Simulation summary

an isolated pair of neutral Sn atoms, lowest electronic state found, relative to the separate atoms
functional: scalar-relativistic r2SCAN
remark: not checked against measurements
V(r = 2.4 Å): -1.990 eV

a free-standing (111) film of 4 cation layers cut from cubic P-43m HfO2, bare, held to its symmetry
functional: r2SCAN+rVV10
remark: this method missed its lab check; keeps its phase only while its symmetry is held
(d_1,2 − d_bulk)/d_bulk for cation planes numbered from the face with higher E_vac: -1.8 %
(d_2,3 − d_bulk)/d_bulk for cation planes numbered from the face with higher E_vac: 0.1 %
(d_3,4 − d_bulk)/d_bulk for cation planes numbered from the face with higher E_vac: -1.9 %

charge-compensated Ta-doped polar orthorhombic HfO2 (Pca2_1) with Ta on 12.5% and vacancies on 3.12% of the cation sites, zero stress, single Hf27Ta4O64 SQS, single domain, axis 1 ∥ long axis, axis 3 ∥ P (fluorite reference)
functional: r2SCAN+rVV10
remark: not checked against measurements
C11: 381 GPa
C22: 382 GPa
C33: 376 GPa
C23: 120 GPa
C13: 107 GPa
C12: 140 GPa

ZrCl4 adsorption complex on clean Al(111), intact molecule, surface coverage 0.91 nm^-2
functional: rev-vdW-DF2
shortest Zr-Al bond length between adsorbate and surface: 2.87 angstrom

Mo growth on Mo(110) by thermal ALD, half-cycle A: Mo(CH2CHCH2)4, half-cycle B: HCOOH, doses: 10 Pa for 2 s then 100 Pa for 10 s, with 5 s purges
functional: a mean-field microkinetic model on rev-vdW-DF2 (worse than guessing on published processes)
remark: this model missed its lab check; the precursor already loosens a ligand as it lands; the model has no sink for the precursor's carbon, so any that stays limits growth; saturation is unsure, as dense layers rebuild the surface; no growth of Mo, with solid MoO2 favoured; that may be false, as this functional puts deposition too far uphill
net Mo atom uptake per ALD cycle at 100 °C: 0.00 atoms/nm²
net Mo atom uptake per ALD cycle at 200 °C: 0.0062 atoms/nm²

bare Co(0001) surface, HfCl4 adsorbed on a full inhibitor layer of (dimethylamino)trimethylsilane (bound by SiMe3(NMe2) → SiC5H14N* + ½ H2; 2.0 per nm²), less one molecule per cell,, lateral cell area: 1.47 nm²
functional: transition-state theory on r2SCAN+rVV10
remark: not checked against measurements; with estimated vibrations
Arrhenius desorption activation energy of the intact molecule at 250 °C: 2.47 eV
log10 of the prefactor of molecular desorption in s⁻¹ at 250 °C: 17.5
log10 of the rate constant for non-dissociative desorption in s⁻¹ at 150 °C: -11.9
log10 of the rate constant for non-dissociative desorption in s⁻¹ at 250 °C: -6.3
log10 of the rate constant for non-dissociative desorption in s⁻¹ at 350 °C: -2.5

β-silicon nitride, P-H pair (P_Si–H_i), M_tot = 0 μ_B at q = 0, M_tot = 1 μ_B at q = -1
functional: HISS
remark: it has rearranged away from the named sites; one charge is never the lowest (negative U); from an extrapolated curve; such values missed their lab check
E(q = -1, Req of q = 0) − E(q = -1, Req of q = -1): 2.00 eV
HR factor, q = -1, starting at the q = 0 geometry: 50

Al(CH3CH(CH2)CH3)2(CH3O) adsorbed on Al-terminated Al3Ta(110)
functional: optB88-vdW//rev-vdW-DF2
remark: the same calculation in rev-vdW-DF2 missed its lab check on binding energies; a bond is so stretched that an adsorbate may be little more than its pieces; some starts fell apart, so it may be short-lived
free energy of adsorption with harmonic vibrational contributions at 200 °C and 10 Pa: -0.91 eV
free energy of adsorption with harmonic vibrational contributions at 300 °C and 10 Pa: -0.60 eV
free energy of adsorption with harmonic vibrational contributions at 400 °C and 10 Pa: -0.30 eV

amorphous InGaO_x (In/Ga = 2/1), O atom (bonded to 3 In and 1 Ga; 2.98 Å from the defect) at an O vacancy holding two H (charge 0; as two H on metals; the missing O was bonded to 4 In; nearest metals In at 2.1 Å, In at 2.2 Å, In at 2.6 Å, In at 2.6 Å and In at 3.5 Å)
functional: r2SCAN
remark: such values missed their lab check; a learned potential made the glass
¹⁷O quadrupole coupling constant (C_Q): 1.93 MHz
quadrupolar asymmetry: 0.48

amorphous In-Ga-Zn oxide (In:Ga:Zn = 5:1:6), O atom (bonded to 1 In and 3 Zn; 3.99 Å from the defect) at interstitial H (charge -1; as a hydroxyl; nearest metals Zn at 2.4 Å, In at 2.6 Å, In at 2.8 Å, In at 2.9 Å and In at 3.1 Å)
functional: r2SCAN
remark: not checked against measurements; a learned potential made the glass; metals trap two of the electrons, and in HSE06 such forms are almost never as stable as charge +1; includes a lasting rearrangement of the glass; without the cell's charged background, about 0.2 eV higher per unit of positive charge; with the core hole its sign may differ
initial-state O 1s core-level binding energy shift relative to the O average in the defect-free film: 0.46 eV
ΔEB(O 1s, initial state) with respect to the same site in the defect-free cell: 0.20 eV

aqueous cleavage of the Si-H bond of Si-H at a corner of a ten-atom cage cut from silicon and capped with H, as on a (111) face (a cluster model of silicon) by HF, 1 M etchant, +3 explicit H2O, direct reaction, no adduct formed
functional: ωB97M-V/SMD//B3LYP-D4
remark: this method missed its lab check; the change with temperature is unreliable
activation free energy at 80 °C (largest rise from the reactants or any earlier minimum): 136.5 kJ mol⁻¹
log10 of the per-bond transition state theory rate in s⁻¹ at 80 °C in 1 M etchant: -7.3

Mg/F co-substituted anatase TiO2 with 1 Mg on the Ti sublattice and 2 F on the O sublattice per 16 f.u., lowest-energy configuration found, zero stress, space group C2, axes of the ideal anatase cell with a ≤ b
functional: LDA
remark: not checked against measurements; includes local shifts around the defects
average Ti polar off-centering along a: 0.007 angstrom
average polar shift of Ti in the b direction: 0.007 angstrom
average polar displacement of Ti along c: 0.000 angstrom
polarization P from ionic displacements and formal charges: 2.2 μC/cm²

pristine Cu(111), surface Cu atom (bonded to 9 Cu, and to N of the adsorbate; 0.3 Å above the adsorbate-free surface's top heavy atom) beside intact adsorbed SiMe3(NMe2), surface coverage 1.14 nm⁻²
functional: RPBE ΔSCF on r2SCAN+rVV10 geometries
remark: its lab check passed, but had no case like this
Cu 2p3/2 binding energy (referenced to the Fermi level, calibrated to one measured line): 932.38 eV
Cu 2p3/2 binding energy shift relative to the substrate peak: -0.43 eV

anatase titanium dioxide (space group I4_1/amd, #141), Cu in an interstitial position (Cu_i)
functional: r2SCAN
remark: the spin is unsure; a lower state may be missing
unpaired-spin count for q = +3: 0.0
unpaired-spin count for q = +2: 1
unpaired-spin count for q = +1: 0.0
local magnetic moment on the Cu atom in charge state +2, within its PAW sphere: 0.59 Bohr magnetons

gaseous C2HF3, name: trifluoroethylene
functional: CCSD(T)//ωB97X-D3(BJ)
vertical ionisation energy (VIE): 10.62 eV
IP_ad: 10.07 eV

gas-phase reaction Al(CH3)3 + SiF(OH)(OSiH3)2 → Al(OSiF(OSiH3)2)(CH3)2 + CH4, second reactant: a molecular model of a silanol beside a fluoride; surface modeled: silica
functional: transition-state theory with Eckart tunneling on ωB97M-V//ωB97X-D3(BJ)
remark: not checked against measurements; overstated, as the saddle lies below the reactants
decadic logarithm of the reaction rate constant in cm³ per molecule per second at 100 °C in the high-pressure limit: -13.2
decadic logarithm of the reaction rate constant in cm³ per molecule per second at 200 °C in the high-pressure limit: -13.9
decadic logarithm of the reaction rate constant in cm³ per molecule per second at 300 °C in the high-pressure limit: -14.2
decadic logarithm of the reaction rate constant in cm³ per molecule per second at 400 °C in the high-pressure limit: -14.5

amorphous InGaZnO_x (In/Ga/Zn molar ratio 10/1/1), In atom (bonded to 5 O at 2.06 to 2.21 Å) (the 3rd highest in coupling of 3 such), quenched structure 1, no defects
functional: HSE06 on r2SCAN geometries
remark: such values missed their lab check, which had only other elements; a learned potential made the glass
C_Q(¹¹⁵In): -298 MHz

amorphous InGaZnO4 (cooled at 270 K/ps), O atom (bonded to 3 In and 1 Ga; 3.56 Å from the defect) at an O vacancy (charge +2; the missing O was bonded to 1 In, 1 Ga and 2 Zn; nearest metals In at 2.4 Å, Zn at 2.4 Å, Ga at 2.6 Å, Zn at 3.0 Å and Zn at 3.2 Å)
functional: r2SCAN
remark: such values missed their lab check; a learned potential made the glass
¹⁷O quadrupole coupling constant (C_Q): -2.36 MHz
quadrupolar asymmetry: 0.58

isolated neutral Co–Rh atom pair, lowest electronic state found, relative to the separated-atom limit
functional: scalar-relativistic LDA
remark: not checked against measurements
V(r = 1.3 Å): 19.13 eV
V(r = 1.4 Å): 9.144 eV
V(r = 1.5 Å): 3.159 eV
V(r = 1.6 Å): -0.341 eV
V(r = 1.8 Å): -3.904 eV
V(r = 2 Å): -4.812 eV

gas-phase reaction AlI3 + HF → AlFI2 + HI
functional: transition-state theory on r2SCAN-D4//PBE0-D3(BJ)
remark: not checked against measurements; the saddle lies below the separated products; the reactants first form a complex; the barrier from the reactants' complex may be much higher
decadic logarithm of the rate per molecule (s⁻¹) at T = 400 °C with 100 Pa of the co-reactant: 6.5

4H-silicon carbide (space group P6_3mc, #186), Si-site Mn (MnSi), 4H polytype, charge +1, spin 1, on the hexagonal site of Si, about C3v symmetry, nucleus: Mn with 4 C at 1.91 to 1.92 Å, part of the defect and with the most spin
functional: r2SCAN on HSE06 geometries
remark: transition-metal guests' couplings missed their lab check; may be spin-contaminated; the orbital term is left out, and may be large
isotropic hyperfine constant a of ⁵⁵Mn: -26.6 MHz
⁵⁵Mn anisotropic hyperfine coupling b (A∥ = a + 2b): 1.07 MHz

Pca2₁ ZrO2 with 3.12% Sc on cation sites and 1.56% F on anion sites, zero stress, single Zr31ScO63F SQS cell, homogeneous polarization switching with polar and spacer layers interchanged
functional: r2SCAN+rVV10
remark: another path to the same state is lower
transition-state cell volume normalised by the number of cation sites: 36.54 Å3
computed band gap (at the transition state): 5.03 eV

H12Si108 model of a-Si:H with 10% H, reaction Si-Si + H2 → Si-H + H-Si of one molecule with one Si-Si bond, at one 2.43 Å bond picked for a low product, with the attacked Si bonded to 4 Si, and the leaving Si to 4 Si at angles of 62°, 91° and 119° to the bond
functional: rev-vdW-DF2 on r2SCAN+rVV10 geometries
remark: the same calculation in r2SCAN+rVV10 missed its lab check on reaction energies; a learned potential made the glass; some cells of the glass have a lower form
ΔEr with respect to the isolated gas molecule and the empty glass host (exothermic if < 0): -1.13 eV

heavily silicon-doped GaN (P63mc, 2.78% of the nitrogen replaced, 1.2×10²¹ dopant atoms/cm³), periodic charge-neutral doping, pristine r2SCAN lattice constants, SOC not included
functional: LAK on r2SCAN geometries
remark: not checked against measurements; the valence band edge is ill-defined
computed mean energy of the second-lowest minority-spin impurity band in the gap (above the valence band edge): 1.25 eV
computed bottom of the second-lowest minority-spin impurity band in the gap (above the valence band edge): 1.13 eV
computed top of the second-lowest minority-spin impurity band in the gap (above the valence band edge): 1.42 eV
filling of the second-lowest minority-spin impurity band in the gap: 13 %
share on Si of the second-lowest minority-spin impurity band in the gap: 23 %
contribution from atoms neighbouring the Si impurity to the second-lowest-lying minority-spin defect band in the gap: 27 %